First-principles data

Within Boltzmann equation in r²SCAN+U, NiTeO4 (space group P2_1/c) (remark: without scattering by spins) is found to have a ratio of κ_ph along the most conductive direction to that along the least conductive (300 K, Boltzmann equation, r²SCAN+U) of 1.63, a r2SCAN+U BTE phonon thermal conductivity κ_ph in the direction of poorest heat conduction at 300 K of 15.82 W/mK and an average lattice thermal conductivity at 300 K from the Boltzmann transport equation with r2SCAN+U of 19.51 W/mK.